Calculated properties

Within r²SCAN, amorphous Zr67Ti33 (remark: a learned potential made the glass; some cells are partly ordered; not converged) is found to have an absolute thermoelectric power at 300 K of 3.2 μV/K.